According to PBEsol, Pca2₁ ZrO2 with Zn on 6.25% and Mo on 6.25% of the cation sites (stress-free, one quasi-random Zr28Zn2Mo2O64 cell) (remark: not checked against measurements) has a Hill bulk modulus, B_H of 180 GPa and a shear modulus (Voigt–Reuss–Hill average) of 89 GPa.
At the HSE06 level, polar orthorhombic (Pca21) Hf0.25Zr0.75O2 with Gd on 6.25% of the cation sites and compensating vacancies on 1.56% of the O sites (stress-free, one quasi-random Zr23Hf7Gd2O63 cell) (remark: not checked against measurements) shows a Hill bulk modulus, B_H of 202 GPa and a shear modulus (Voigt–Reuss–Hill average) of 100 GPa.
According to PBEsol, polar orthorhombic (Pca21) Hf0.5Zr0.5O2 with Tm on 12.5% of the cation sites and compensating vacancies on 3.12% of the O sites (stress-free, one quasi-random Hf14Zr14Tm4O62 cell) (remark: not checked against measurements) has a Hill bulk modulus, B_H of 204 GPa and a shear modulus (Voigt–Reuss–Hill average) of 86 GPa.
At the r2SCAN+rVV10 level, Ho-doped monoclinic Hf0.5Zr0.5O2 (P21/c) with Ho on 18.8% of cation sites and charge-compensating vacancies on 4.69% of O sites (stress-free, one quasi-random Hf13Zr13Ho6O61 cell) (remark: not checked against measurements) shows a Hill bulk modulus, B_H of 180 GPa and a shear modulus (Voigt–Reuss–Hill average) of 86 GPa.
According to r2SCAN+rVV10, monoclinic P21/c Hf0.5Zr0.5O2 co-doped with Mg (3.12%) and Ta (6.25%) on the cation sublattice (stress-free, one quasi-random Zr15Hf14Ta2MgO64 cell) (remark: not checked against measurements) has a Hill bulk modulus, B_H of 177 GPa and a shear modulus (Voigt–Reuss–Hill average) of 96 GPa.
At the r2SCAN level, polar orthorhombic (Pca21) ZrO2 with Tb on 12.5% of the cation sites and compensating vacancies on 3.12% of the O sites (stress-free, one quasi-random Zr28Tb4O62 cell) (remark: not checked against measurements; a more distorted form of the stress-free polar phase is lower) shows a Hill bulk modulus, B_H of 200 GPa and a shear modulus (Voigt–Reuss–Hill average) of 88 GPa.
At the r2SCAN+rVV10 level, polar orthorhombic (Pca21) HfO2 with Li on 6.25% of the cation sites and compensating vacancies on 4.69% of the O sites (stress-free, one quasi-random Hf30Li2O61 cell) (remark: not checked against measurements; uncertain, as one strain is very soft) shows a Hill bulk modulus, B_H of 200 GPa and a shear modulus (Voigt–Reuss–Hill average) of 86 GPa.
At the r2SCAN+rVV10 level, monoclinic (P21/c) HfO2 with Al on 3.12% of cation sites and H on 1.56% of anion sites (stress-free, one quasi-random Hf31AlO63H cell) (remark: not checked against measurements) shows a Hill bulk modulus, B_H of 195 GPa and a shear modulus (Voigt–Reuss–Hill average) of 99 GPa.
At the r2SCAN+rVV10 level, ferroelectric ZrO2 (space group Pca2_1) doped with aluminum at 12.5% of the cation sites in clusters of neighboring atoms and compensated by vacancies at 3.12% of the oxygen sites (stress-free, Zr28Al4O62 cell) (remark: not checked against measurements; uncertain, as one strain is very soft) shows a Hill bulk modulus, B_H of 155 GPa and a shear modulus (Voigt–Reuss–Hill average) of 79 GPa.
According to LDA, Pca2₁ Hf0.5Zr0.5O2 with Ba on 6.25% and Nb on 12.5% of the cation sites (stress-free, one quasi-random Hf13Zr13Nb4Ba2O64 cell) (remark: not checked against measurements) has a Hill bulk modulus, B_H of 201 GPa and a shear modulus (Voigt–Reuss–Hill average) of 98 GPa.
According to r2SCAN+rVV10, Pca2₁ Hf0.5Zr0.5O2 with Mg on 6.25% and Ta on 12.5% of the cation sites (stress-free, one quasi-random Hf13Zr13Ta4Mg2O64 cell) (remark: not checked against measurements) has a Hill bulk modulus, B_H of 204 GPa and a shear modulus (Voigt–Reuss–Hill average) of 109 GPa.
At the r2SCAN+rVV10 level, polar orthorhombic HfO2 (space group Pca2_1) with 6.25% of the cations replaced by Y and 3.12% of the anions replaced by H (stress-free, one quasi-random Hf30Y2O62H2 cell) (remark: not checked against measurements) shows a Hill bulk modulus, B_H of 221 GPa and a shear modulus (Voigt–Reuss–Hill average) of 114 GPa.
At the r2SCAN level, Pca2₁ Hf0.5Zr0.5O2 with Zn on 6.25% and W on 6.25% of the cation sites (stress-free, one quasi-random Hf14Zr14Zn2W2O64 cell) (remark: not checked against measurements) shows a Hill bulk modulus, B_H of 186 GPa and a shear modulus (Voigt–Reuss–Hill average) of 98 GPa.
At the HSE06 level, polar orthorhombic (Pca21) ZrO2 with Si on 3.12% of the cation sites and Ce on 3.12% of the cation sites (stress-free, one quasi-random Zr30SiCeO64 cell) (remark: not checked against measurements; uncertain, as one strain is very soft) shows a Hill bulk modulus, B_H of 188 GPa and a shear modulus (Voigt–Reuss–Hill average) of 92 GPa.
According to HSE06, Pca2₁ ZrO2 with Mg on 6.25% and W on 6.25% of the cation sites (stress-free, one quasi-random Zr28Mg2W2O64 cell) (remark: not checked against measurements) has a Hill bulk modulus, B_H of 167 GPa and a shear modulus (Voigt–Reuss–Hill average) of 95 GPa.
According to LDA, polar orthorhombic (Pca21) Hf0.75Zr0.25O2 with Mg on 6.25% of the cation sites and compensating vacancies on 3.12% of the O sites (stress-free, one quasi-random Hf23Zr7Mg2O62 cell) (remark: not checked against measurements) has a Hill bulk modulus, B_H of 222 GPa and a shear modulus (Voigt–Reuss–Hill average) of 101 GPa.
At the r2SCAN+rVV10 level, Ho-doped tetragonal (P42/nmc) HfO2 with Ho on 18.8% of cation sites and compensating vacancies on 4.69% of O sites (stress-free, one quasi-random Hf26Ho6O61 cell) (remark: not checked against measurements; the tetragonal cell is distorted, and is tetragonal only on average; nearer to cubic than to tetragonal) shows a Hill bulk modulus, B_H of 211 GPa and a shear modulus (Voigt–Reuss–Hill average) of 82 GPa.
At the r2SCAN+rVV10 level, monoclinic HfO2 of space group P21/c doped with Al (3.12% of cation sites) and Y (3.12% of cation sites), compensated by vacancies on 1.56% of O sites (stress-free, one quasi-random Hf30AlYO63 cell) (remark: not checked against measurements) shows a Hill bulk modulus, B_H of 192 GPa and a shear modulus (Voigt–Reuss–Hill average) of 102 GPa.
According to r2SCAN+rVV10, monoclinic Hf0.5Zr0.5O2 of space group P21/c doped with La (6.25% of cation sites) and Y (6.25% of cation sites), compensated by vacancies on 3.12% of O sites (stress-free, one quasi-random Hf14Zr14La2Y2O62 cell) (remark: not checked against measurements) has a Hill bulk modulus, B_H of 166 GPa and a shear modulus (Voigt–Reuss–Hill average) of 87 GPa.
At the r2SCAN+rVV10 level, polar orthorhombic (Pca21) ZrO2 with Ge on 6.25% of the cation sites and Ce on 6.25% of the cation sites (stress-free, one quasi-random Zr28Ge2Ce2O64 cell) (remark: not checked against measurements; uncertain, as one strain is very soft) shows a Hill bulk modulus, B_H of 184 GPa and a shear modulus (Voigt–Reuss–Hill average) of 76 GPa.
According to PBEsol, Pca2₁ HfO2 with Sr on 6.25% and W on 6.25% of the cation sites (stress-free, one quasi-random Hf28Sr2W2O64 cell) (remark: not checked against measurements) has a Hill bulk modulus, B_H of 197 GPa and a shear modulus (Voigt–Reuss–Hill average) of 99 GPa.
According to r2SCAN, polar orthorhombic (Pca21) Hf0.5Zr0.5O2 with Sc on 12.5% of the cation sites and Mo on 6.25% of the cation sites (stress-free, one quasi-random Hf13Zr13Sc4Mo2O64 cell) (remark: not checked against measurements) has a Hill bulk modulus, B_H of 173 GPa and a shear modulus (Voigt–Reuss–Hill average) of 96 GPa.
According to PBEsol, Pca2₁ ZrO2 with Ba on 3.12% and Mo on 3.12% of the cation sites (stress-free, one quasi-random Zr30BaMoO64 cell) (remark: not checked against measurements; uncertain, as one strain is very soft) has a Hill bulk modulus, B_H of 178 GPa and a shear modulus (Voigt–Reuss–Hill average) of 91 GPa.
According to r2SCAN, polar orthorhombic Hf0.5Zr0.5O2 (space group Pca2_1) with 12.5% of the cations replaced by Ta and 6.25% of the anions replaced by N (stress-free, one quasi-random Hf14Zr14Ta4O60N4 cell) (remark: not checked against measurements) has a Hill bulk modulus, B_H of 216 GPa and a shear modulus (Voigt–Reuss–Hill average) of 113 GPa.